A neutral cobalt-on-copper antisite (Co_Cu) (next to 8 Al, 5 Cu and 1 Ru) in Ru2CoCu2Al5 [P4mm, No. 99] (simulation box of 40 atoms) was studied in DFT-PBEsol, where its average DOS within approximately ±0.4 eV of the Fermi level equals 0.506 states/eV per atom and its spin polarization P close to the Fermi level equals 0.29 %.